the transition state of the gas-phase oxidative addition Ru(CH3)Cp(CO) + CH3CH2I → Ru(C2H5)(CH3)CpI(CO), singlet path / ωB97X-D3(BJ) / length of the breaking C–I bond 2.48 Å / MBO of the breaking C–I bond 0.62 / incipient Ru–C bond distance 2.71 Å / Mayer bond order between the bond-forming Ru and C atoms 0.29 / incipient Ru–I bond distance 2.69 Å / Mayer bond order between the bond-forming Ru and I atoms 0.66